Q: What does PET-OMat-S (machine-learned potential) give for Cr5FeSe3Te3 (space group P3m1) (-1.5% biaxial strain in the (0001) plane, other dimensions held)?
A: The energy relative to the unstrained cell is 4.528 meV/atom and the mean in-plane stress, positive in tension is -1.475 GPa.

Task: estimate the GGA-PBE result for a free-standing 2D crystal of ordered In<sub>0.5</sub>Ga<sub>0.5</sub>Se (biaxially strained in plane by -0.75%).
Answer: energy relative to the unstrained cell 0.856 meV/atom and mean in-plane stress, positive in tension -0.558 N/m

Task: estimate the GGA-PBE result for GeSi<sub>5</sub>W<sub>3</sub> (space group Fmm2) (-3% [001] uniaxial strain).
Answer: energy relative to the unstrained cell 19.96 meV/atom and uniaxial stress, positive in tension -15.86 GPa

Task: estimate the PET-OMat-S (machine-learned potential) result for TaNbRu2 (space group P4mm) (+3% biaxial strain in the (110) plane).
Answer: energy relative to the unstrained cell 22.68 meV/atom and mean in-plane stress, positive in tension 6.955 GPa

Q: What does MACE-MPA-0 (machine-learned potential) give for Ge<sub>2</sub>Ni<sub>5</sub>Ru<sub>3</sub>Si<sub>2</sub> (space group P3m1) (biaxially strained by +1.6% in the (0001) plane)?
A: The energy relative to the unstrained cell is 7.419 meV/atom and the mean in-plane stress, positive in tension is 5.942 GPa.

Q: What does MACE-MPA-0+D3(BJ) (machine-learned potential) give for ordered Cd<sub>0.5</sub>Zn<sub>0.5</sub>Te (space group P3m1) (biaxially strained by -0.8% in the (0001) plane)?
A: The energy relative to the unstrained cell is 1.063 meV/atom and the mean in-plane stress, positive in tension is -0.686 GPa.

Q: What does PBE+D3(BJ) give for O<sub>2</sub>Si (space group P6<sub>2</sub>22) (biaxially strained by -1% in the (0001) plane)?
A: The energy relative to the unstrained cell is 1.015 meV/atom and the mean in-plane stress, positive in tension is -1.171 GPa.

Q: What does GGA-PBEsol give for CGeSi<sub>3</sub> (space group Cm) ((001) biaxial strain, ε<sub>∥</sub> = +3%, ε<sub>⊥</sub> = 0) (remark: doubtful)?
A: The energy relative to the unstrained cell is 23.69 meV/atom.

Q: What does GFN1-xTB (tight binding) give for Ga<sub>3</sub>InN<sub>3</sub>Sb (space group P3m1) (biaxially strained by +1% in the (0001) plane)?
A: The energy relative to the unstrained cell is 2.050 meV/atom and the mean in-plane stress, positive in tension is 1.988 GPa.

Task: estimate the r2SCAN+D3(BJ) result for ordered Cd<sub>0.5</sub>Hg<sub>0.5</sub>S<sub>0.5</sub>Te<sub>0.5</sub> (space group P3m1) (+2.4% [0001] uniaxial strain).
Answer: energy relative to the unstrained cell 3.043 meV/atom and uniaxial stress, positive in tension 1.419 GPa

Task: estimate the PET-OMat-S (machine-learned potential) result for a free-standing 2D crystal of ordered In<sub>0.5</sub>Ga<sub>0.5</sub>S<sub>0.5</sub>Se<sub>0.5</sub> (+2% uniaxial strain along the shortest lattice vector).
Answer: energy relative to the unstrained cell 1.916 meV/atom and uniaxial stress, positive in tension 0.957 N/m

Q: What does GGA-PBE give for CuPt-ordered In<sub>0.5</sub>Ga<sub>0.5</sub>Sb (space group R3m) (biaxially strained by -2.25% in the (0001) plane)?
A: The energy relative to the unstrained cell is 9.779 meV/atom and the mean in-plane stress, positive in tension is -2.132 GPa.

Task: estimate the PET-MAD-S 1.6 (machine-learned potential) result for ZrNb2N3 (space group Immm) (+2% biaxial strain in the (001) plane, other dimensions held).
Answer: energy relative to the unstrained cell 15.19 meV/atom and mean in-plane stress, positive in tension 10.31 GPa

Q: What does revPBE+D3 give for Bi2Sb2S3Se3 (space group R3m) (+1% uniaxial strain along [1-100])?
A: The energy relative to the unstrained cell is 0.513 meV/atom and the uniaxial stress, positive in tension is 0.612 GPa.

Task: estimate the GGA-PBEsol result for GaIn<sub>5</sub>P<sub>6</sub> (space group P-4m2) (+2% [001] uniaxial strain).
Answer: energy relative to the unstrained cell 1.743 meV/atom and uniaxial stress, positive in tension 1.262 GPa

Task: estimate the PET-MAD-S 1.6 (machine-learned potential) result for a free-standing 2D crystal of ordered W<sub>0.25</sub>Mo<sub>0.75</sub>O<sub>3</sub> (biaxially strained in plane by +2%).
Answer: energy relative to the unstrained cell 6.579 meV/atom and mean in-plane stress, positive in tension 2.874 N/m

Q: What does CHGNet 0.3.0 (machine-learned potential) give for BaO<sub>6</sub>PbSnTi (space group P4<sub>2</sub>/mmc) (-1.6% [001] uniaxial strain)?
A: The energy relative to the unstrained cell is 1.826 meV/atom and the uniaxial stress, positive in tension is -2.720 GPa.

Task: estimate the PET-OMat-S (machine-learned potential) result for FeNi (space group Pmmn) (biaxially strained by -1% in the (001) plane).
Answer: energy relative to the unstrained cell 2.181 meV/atom and mean in-plane stress, positive in tension -3.132 GPa

Q: What does EAM (force field) give for B2 AlNi ((111) biaxial strain, ε<sub>∥</sub> = +1.6%, ε<sub>⊥</sub> = 0)?
A: The energy relative to the unstrained cell is 6.861 meV/atom and the mean in-plane stress, positive in tension is 5.823 GPa.

Q: What does GGA-PBE give for ClO<sub>4</sub>Rb (space group F-43m) (biaxially strained by +1.2% in the (001) plane)?
A: The energy relative to the unstrained cell is 0.191 meV/atom and the mean in-plane stress, positive in tension is 0.228 GPa.

Task: estimate the SCAN result for PbSeSnTe (space group P4/mmm) (biaxially strained by -3% in the (001) plane).
Answer: energy relative to the unstrained cell 25.85 meV/atom and mean in-plane stress, positive in tension -4.783 GPa

Task: estimate the CHGNet 0.3.0 (machine-learned potential) result for Ba2ZrVS6 (space group P-3m1) (+0.75% biaxial strain in the (11-20) plane).
Answer: energy relative to the unstrained cell 0.428 meV/atom and mean in-plane stress, positive in tension 0.350 GPa

Q: What does SevenNet-0 (machine-learned potential) give for ReS₂TaTe₂ (space group Imm2) (+1.5% equibiaxial strain in (010)) (remark: doubtful: it relaxed to a cell whose proportions differ from the given one's by over 8%)?
A: The energy relative to the unstrained cell is 1.487 meV/atom and the mean in-plane stress, positive in tension is 0.673 GPa.

Q: What does LDA give for 4H-SZn (space group P6<sub>3</sub>mc) (biaxially strained by -0.8% in the (0001) plane)?
A: The energy relative to the unstrained cell is 1.282 meV/atom and the mean in-plane stress, positive in tension is -1.393 GPa.

Task: estimate the rigid-ion Morse (force field) result for ordered Sn<sub>0.5</sub>Ge<sub>0.25</sub>Si<sub>0.25</sub>O<sub>2</sub> (space group Pm) (biaxially strained by -1.5% in the (001) plane).
Answer: energy relative to the unstrained cell 5.655 meV/atom and mean in-plane stress, positive in tension -5.902 GPa

Q: What does r²SCAN give for 19H-SiC (space group P3m1) (-1.5% biaxial strain in the (0001) plane)?
A: The energy relative to the unstrained cell is 9.500 meV/atom and the mean in-plane stress, positive in tension is -10.02 GPa.

Q: What does GGA-PBEsol give for HfNF (space group F-43m) (-1.2% uniaxial strain along [111])?
A: The energy relative to the unstrained cell is 0.724 meV/atom and the uniaxial stress, positive in tension is -1.694 GPa.

Q: What does MACE-MPA-0 (machine-learned potential) give for CGe<sub>2</sub>Si<sub>3</sub> (space group P3m1) ((0001) biaxial strain, ε<sub>∥</sub> = +3%, ε<sub>⊥</sub> = 0)?
A: The energy relative to the unstrained cell is 15.05 meV/atom and the mean in-plane stress, positive in tension is 4.303 GPa.

Q: What does GGA-PBE give for SnSi2Ge3 (space group Imm2) (-2.4% biaxial strain in the (001) plane)?
A: The energy relative to the unstrained cell is 11.06 meV/atom and the mean in-plane stress, positive in tension is -3.130 GPa.

Task: estimate the GGA-PBEsol result for a free-standing 2D crystal of GeTe (biaxially strained in plane by +2%).
Answer: energy relative to the unstrained cell 6.311 meV/atom and mean in-plane stress, positive in tension 1.181 N/m

Q: What does PET-OMAD-S (machine-learned potential) give for Al<sub>4</sub>Ni<sub>3</sub> (space group C2/m) (biaxially strained by +2.4% in the (100) plane)?
A: The energy relative to the unstrained cell is 7.004 meV/atom and the mean in-plane stress, positive in tension is 3.389 GPa.

Q: What does MACE-MPA-0 (machine-learned potential) give for CoFeNiPt (space group Pmmm) (under uniaxial strain of +1.5% in the [010] direction, other dimensions fixed)?
A: The energy relative to the unstrained cell is 2.293 meV/atom and the uniaxial stress, positive in tension is 3.777 GPa.